Calculated properties

| compound | space group | functional | remark | result |
|---|---|---|---|---|
| I4/mmm MoSi2(101) on R-3m Ge4As2Te7(0001) | - | r2SCAN+rVV10 | this method failed a lab check: work of separation | ideal work of separation (W_sep) 0.795 J/m^2 |
| BaAg2In5 | Immm | r2SCAN | - | volume 26.0 Å³/atom |
| P63/mmc Ti(10-10) on C2/c CaGa4O7(100) | - | r2SCAN+rVV10 with HSE06 band edges | this method failed a lab check: a barrier's change between two metals on one substrate | n-type barrier height 0.119 eV; p-type barrier height 4.37 eV |
| OsRh on amorphous Al2O3 | - | r2SCAN with HSE06 band edges | a learned potential made the glass; doubtful | p-type barrier height 3.75 eV |
| F-43m InP(110) on C2/m Ga2O3(100), fit 2 | - | r2SCAN+rVV10 with HSE06 band edges | - | valence band offset (InP relative to Ga2O3) 2.28 eV; conduction band offset (InP relative to Ga2O3) -0.501 eV |
| Mg(OH)2 on PtSSe | - | HSE06 with r2SCAN's spin-orbit shift | - | theoretical band gap of PtSSe 2.11 eV; theoretical band gap of Mg(OH)2 4.69 eV |
| orthorhombic dinickel silicide (001) on an orthorhombic SrCaSn(100) substrate | - | r2SCAN+rVV10 with HSE06 band edges | this method failed a lab check: a barrier's change between two metals on one substrate | n-type barrier height 0.211 eV; p-type barrier height 0.408 eV |
| rutile-structured tin dioxide (100) covered by iridium(001) | - | r2SCAN+rVV10 | this method failed a lab check: a work of adhesion's change between two substrates | separation work 2.29 J/m^2; adhesion energy W_ad (capped at twice the metal's surface energy) 2.29 J/m^2; angle of contact 111 degrees |
| Fm-3m BaS(100) on P63/mmc InGaO3(10-12) | - | r2SCAN+rVV10 with HSE06 band edges | - | valence band offset (BaS relative to InGaO3) 2.31 eV; conduction band offset (BaS relative to InGaO3) 2.08 eV |
| silica(101) [P41212] grown on hexagonal cadmium selenide (10-10), coincidence cell 2 | - | r2SCAN+rVV10 | - | ideal work of separation (W_sep) 1.03 J/m^2; shortest interatomic distance across the interface 1.83 angstrom; interface dipole 1.28 eV |
| Er6Pd2Al | Immm | r2SCAN | - | mass density 9.15 g cm⁻³; E_hull (compound itself excluded from the hull) 13 meV atom⁻¹; total DOS at the Fermi energy 0.67 per eV per atom |
| R-3m RbTbSe2(11-20) on Pm-3m BaSnO3(100) | - | r2SCAN+rVV10 with HSE06 band edges | 4f levels left out | valence band offset (RbTbSe2 relative to BaSnO3) 1.93 eV; conduction band offset (RbTbSe2 relative to BaSnO3) 1.88 eV |